Computed values

1. (010)-oriented Pd5 Se4 surface [P2$_1$/c], 4.6 Å film: HISS (remark: doubtful: it includes the strain energy of another functional's geometry) surface energy 0.7 J/m2
2. Ag4Zn5Al [P4/mmm], (110) surface, 5.9 Å film: LDA (remark: doubtful: it includes the strain energy of another functional's geometry) surface energy 1.3 J/m2
3. (100)-oriented Ca1 Ga1 Pt2 Sn1 surface [P4/nmm], 8.5 Å film: r²SCAN surface energy 0.9 J/m2
4. (100)-oriented Ag5 Sn1 surface [Cmmm], 8.4 Å film: HSE06 (remark: doubtful: it includes the strain energy of another functional's geometry) surface energy 0.8 J/m2